DFT results

1. SiO2(101) (α-cristobalite, single SiOH: 4.9 nm⁻²), C atom (in C6H19GaN3; bonded to 3 H and N; C-N 1.48 Å; one of 2 alike) of reacted Ga(NMe2)3 (turned into C6H19GaN3 (with H from the slab, on O)), 0.61 nm⁻² coverage: HSE06 ΔSCF on r²SCAN+rVV10 geometries (remark: not checked against measurements; other products may be lower) core-level C 1s binding-energy shift (relative to C bonded to 3 H and N in gaseous Ga(NMe2)3) 0.88 eV